[HSE06 (partly with r²SCAN force constants) + T-matrix and Boltzmann transport] 4H-SiC, H replacing C, polytype 4H, site C(k), defect charge -1, H off-site after relaxation, free-carrier scattering excluded, directional avg. (remark: the same calculation in r2SCAN missed its lab check on dopants that give free carriers; the defect's scattering is probably a little low; rough, as it's largely extrapolated to long waves; from a small supercell, whose images affect the defect strongly; rough, as an atom is too loosely held to be harmonic): lattice thermal conductivity at 300 K (1e21 defects/cm³) = 24.1 W/(m K)